DFT results

NbCoNiSi₂ (#119) by PET-OMat-S (machine-learned potential) => volume 12.9 Å³/atom
Sr₂ZrMnO₆ (#123) by SevenNet-0 (machine-learned potential) (remark: not the ground state) => bulk modulus 138 GPa